Computed values

Within PBEsol, Ca2RhN2 [I4/mmm] is found to have a lowest optical phonon frequency at Γ (imaginary shown as negative) of 173.7 cm^-1.

the molybdenum tin sulfide MoSn4S10 [C2/m, No. 12] was studied in rVV10, where its lowest optical phonon frequency at Γ (imaginary shown as negative) equals -111.9 cm^-1.

Nb4Ru5Zn intermetallic [P4/mmm, No. 123] was studied in MACE-MPA-0 (machine-learned potential), where its lowest optical phonon frequency at Γ (imaginary shown as negative) equals 50.92 cm^-1.

Within PET-MAD-S 1.6 (machine-learned potential), SrRhO6At [P312, No. 149] is found to have a lowest optical phonon frequency at Γ (imaginary shown as negative) of 101.6 cm^-1.

Within r²SCAN, ScTe2 [Immm] is found to have a lowest optical phonon frequency at Γ (imaginary shown as negative) of 58.72 cm^-1.

Within PBEsol, Mg3PdGa2Al3 intermetallic [P-62m, No. 189] is found to have a lowest optical phonon frequency at Γ (imaginary shown as negative) of 110.7 cm^-1.

In3GaSe3S [Pmc2_1, No. 26] was studied in rVV10, where its lowest optical phonon frequency at Γ (imaginary shown as negative) equals 16.57 cm^-1.

ordered GeSe0.5Te0.5 [R3m, No. 160] was studied in MACE-MPA-0 (machine-learned potential), where its lowest optical phonon frequency at Γ (imaginary shown as negative) equals 68.18 cm^-1.